Computed values

Crystal; Case; Functional; Remark; N 1s core-level binding energy shift relative to substitutional N on the O site in charge state -1 [eV]
low quartz (silica); N(O)–Cu(i), charge 0, atom: N with 2 Si at 1.66 Å and 1 Cu at 1.84 Å, part of the defect; PBEsol ΔSCF on r2SCAN geometries; such values missed their lab check; 2.23